[r2SCAN] Ru₂CrSb [Fm3̄m]: mean Bader atomic volume of ruthenium = 16.7 Å3, mean Bader atomic volume of chromium = 10.1 Å3, mean Bader atomic volume of antimony = 16.2 Å3
[r2SCAN] Fe₂Ni [P3̄m1]: mean Bader atomic volume of iron = 11.4 Å3, mean Bader atomic volume of nickel = 11.7 Å3